With r2SCAN, we obtain for Y4SiS3 (Pm-3m, cubic) an Y 4d partial density of states at the Fermi level per eV per Y atom of 0.49, a Si 3p partial density of states at the Fermi level per eV per Si atom of 0.14 and a S 3p partial density of states at the Fermi level per eV per S atom of 0.060.